When CH₃C(CH₃)N on η2-CuAl(001), Al/Cu termination, axes chosen so that b < c < a is calculated with rev-vdW-DF2, the net Bader charge of the adsorbate is -0.91 e, the change in work function due to adsorption of one adsorbate per 1.23 nm² is -0.70 eV and the highest harmonic vibrational frequency of the adsorbate is 3007 1/cm. We ran ωB97M-V//ωB97X-D3(BJ) on gaseous LaCp2(SH) (name: bis(cyclopentadienyl)(sulfanyl)lanthanum) and found that its La 5d character of the excess-electron orbital in the relaxed anion is 48 %, its La 6s character of the excess-electron orbital in the relaxed anion is 27 %, its C 2p character of the excess-electron orbital in the relaxed anion is 8 %, its excess-electron MO fraction outside the free atoms' occupied AO shells (optimized anion) is 16 % and its r_rms of the extra electron's orbital in the relaxed anion is 2.7 Å.